Computed values

orthorhombic Sr2ZnPBi (Cmc21), (100) facet, 8.8 Å slab / DFT-r2SCAN / theoretical Eg: 0.8 eV
cubic In2Ge2O7 (Fd-3m) / DFT-HSE06 / theoretical Eg: 3.2 eV; vs measured: In2Ge2O7 (C2/m): band gap = 4.43 eV
tetragonal Cd5S4Te (I-4m2), (100) facet, 4.2 Å slab / DFT-r2SCAN / theoretical Eg: 1.8 eV; vs measured: CdS0.8Te0.2 (alloy): optical gap = 2.0 eV (film, direct allowed transition, Tauc plot)
Hg5SeTe4 (Cm), (010) surface, 4.6 Å film / DFT-HSE06 / theoretical Eg: 1.9 eV
rhombohedral AlAg6 (R-3), (0001) facet, 9.3 Å slab / DFT-r2SCAN / theoretical Eg: 0.0 eV
orthorhombic TiSc2Mg2 (Fmmm) / mBEEF / theoretical Eg: 0.0 eV
hexagonal CdBaOPo (P63mc), (11-20) facet, 6.7 Å slab / DFT-HSE06 / theoretical Eg: 2.4 eV
monoclinic Sn2GeSi (P21/m), (001) facet, H-terminated 14.0 Å slab / r2SCAN+rVV10 / theoretical Eg: 0.6 eV
tetragonal Mo5Ta3 (I4/mmm), (100) facet, 4.5 Å slab / DFT-r2SCAN / theoretical Eg: 0.0 eV
Nb5Ta2, (0001)-oriented slab, t_film ≈ 13 Å, surface ∥ parent {111}_cubic, outermost Ta → Mo / DFT-HSE06 / theoretical Eg: 0.0 eV
orthorhombic BaLi2AsP (Fmm2) / r2SCANh (remark: doubtful) / theoretical Eg: 1.0 eV
rhombohedral Al3InP2As2 (R3m) / HSE12+SOC / theoretical Eg: 2.2 eV
monoclinic VNb2O6 (C2/m) / DFT-HSE06 / theoretical Eg: 2.1 eV
hexagonal AlNiTh (P-62m), (10-10) facet, 18.0 Å slab / HISS+SOC / theoretical Eg: 0.0 eV
orthorhombic In2Rh3Ti (Cmmm) / BLYP / theoretical Eg: 0.0 eV
monoclinic RhTeBr (C2/m), free-standing 2D crystal, thickness of 3 layers / TASK / theoretical Eg: 1.2 eV
Ag3Al7 (C2/m), (110) surface, 11.5 Å film / DFT-r2SCAN / theoretical Eg: 0.0 eV
hexagonal InMo3S3 (P63/m), (0001) facet, 8.8 Å slab / DFT (LDA) / theoretical Eg: 0.0 eV
monoclinic Zn5S3Se2 (C2) / DD-RSH-CAM / theoretical Eg: 3.5 eV
orthorhombic Bi2MgSr2 (Cmc21), (100) facet, 9.7 Å slab / DFT-HSE06 / theoretical Eg: 0.7 eV
tetragonal Au2Nb (I4/mmm), (001) facet, 6.0 Å slab / DFT-PBEsol / theoretical Eg: 0.0 eV
trigonal ZrY2N3 (P-3m1), (10-10) facet, 11.6 Å slab / DFT-PBEsol / theoretical Eg: 0.0 eV
tetragonal In2PBi (I-42d) / WC / theoretical Eg: 0.0 eV
Hf2ScPt2Ag3 (Amm2) / DFT-PBEsol / theoretical Eg: 0.0 eV